Computed values

MACE-MPA-0 (machine-learned potential) run on Co2Fe4GeSi in P-4m2 finished: Fe2CoGe–Fe2CoSi mixing energy (F-43m endmembers as reference) = 3.708 meV atom⁻¹